At the r2SCAN with hybrid band edges level, the a-Al$_{0.9}$Sr$_{0.1}$O$_{0.88}$N$_{0.38}$–GaN interface (remark: a learned potential made the glass; this method failed a lab check: barrier for electrons) shows a conduction band offset (CBO, barrier for electrons) of 1.945 eV.
According to r2SCAN, As in place of Si at the interface of TaSi2(10-10) on Si(001) (1.12×10¹⁴ per cm²) (remark: the contact is strongly strained; the reference site may not be converged; an idealized interface; this method failed its lab check) has an energy of segregation from the silicon interior to the interface of -0.79 eV, a segregation energy E$_{seg}$ from the TaSi$_{2}$ interior of -1.01 eV and a partition energy ΔE$_{part}$ (TaSi$_{2}$ − Si) of 0.22 eV.
According to r2SCAN, a Sr/InAlP$_{2}$ (001) stack has a specific interface energy γ$_{i}$ of -2.14 J/m2.
According to dielectric-dependent PBE0, the a-Ba$_{2}$In$_{2}$O$_{5}$–4H-SiC interface (remark: a learned potential made the glass) has a calculated insulator bandgap E$_{g}$ of 3.793 eV.
At the r2SCAN+rVV10 with HSE06 band edges level, Ni (001) deposited on Nb$_{2}$O$_{5}$ (100) shows an n-type barrier height of 0.45 eV.
At the r2SCAN+rVV10 level, CoAl (110) deposited on B-terminated YB$_{2}$ (0001) shows a work of separation of 4.96 J/m2, a work of adhesion (capped at twice the metal surface energy) of 4.96 J/m2, a θ$_{c}$ of 31 degrees and an interfacial separation of 1.77 Å.
At the dielectric-dependent PBE0 level, the a-Al$_{0.8}$Ta$_{0.2}$O$_{1.7}$–Ga$_{2}$AsP interface (remark: a learned potential made the glass; this method failed its lab check) shows a calculated insulator bandgap E$_{g}$ of 7.096 eV.
At the r2SCAN+rVV10 level, Te (10$\bar{1}$0) (P3$_{1}$21) covered by V (100) (Im$\bar{3}$m) shows a shortest distance across the interface of 2.62 Å and an interface dipole barrier of -0.74 eV.
At the r2SCAN+rVV10 with HSE06 band edges level, P-4m2 InGaP2(100) [zincblende (110)] on Fm-3m CrN(100) shows a valence band discontinuity ΔE$_{v}$ (positive if higher in InGaP$_{2}$) of 0.18 eV and a conduction band discontinuity ΔE$_{c}$ (positive if higher in InGaP$_{2}$) of 0.35 eV.
According to r2SCAN+rVV10, AgSbF$_{6}$ (110) (Ia$\bar{3}$) covered by Ta$_{2}$AlC (0001) (P6$_{3}$/mmc) (remark: this method failed a lab check: work of separation) has a work of separation of 3.32 J/m2.
At the r2SCAN+rVV10 level, Ru (0001) deposited on polar orthorhombic hafnia-structured ZrO$_{2}$ (210) (remark: this method failed a lab check: a work of adhesion's change between two substrates) shows a work of separation of 1.34 J/m2, a work of adhesion (capped at twice the metal surface energy) of 1.34 J/m2 and a θ$_{c}$ of 126 degrees.
According to r2SCAN+rVV10 with HSE06 band edges, a Si$_{3}$Ge (210) (P$\bar{4}$m2) [diamond structure (310)]/AlO$_{2}$H (100) (Pnma) junction has a valence band discontinuity ΔE$_{v}$ (positive if higher in Si$_{3}$Ge) of 3.89 eV and a conduction band discontinuity ΔE$_{c}$ (positive if higher in Si$_{3}$Ge) of -3.14 eV.
According to r2SCAN+rVV10 with HSE06 band edges, a ScPt$_{3}$ (111) (Pm$\bar{3}$m) contact to HfO$_{2}$ (111) (Fm$\bar{3}$m) (remark: this method failed a lab check: a barrier's change between two metals on one substrate) has an n-type barrier height of 1.83 eV and a p-type barrier height of 3.61 eV.
According to HSE06 with r2SCAN's spin-orbit shift, ZrS3 on GaSe has a calculated bandgap of GaSe of 2.983 eV and a calculated bandgap of ZrS$_{3}$ of 2.013 eV.
At the r2SCAN level, Sn in place of Ga at the interface of Pt(001) on GaAs(001) (0.78×10¹⁴ per cm²) (remark: the reference site may not be converged; an idealized interface; this method failed its lab check on Si and Ge) shows a segregation energy E$_{seg}$ from the GaAs interior of -1.11 eV.
At the r2SCAN+rVV10 level, Zr$_{2}$InN (0001) (P6$_{3}$/mmc) covered by LaSb (100) (Fm$\bar{3}$m) shows a work of separation of 2.13 J/m2, a shortest distance across the interface of 2.86 Å and a contact potential difference Φ(LaSb) − Φ(Zr$_{2}$InN) of -0.60 eV.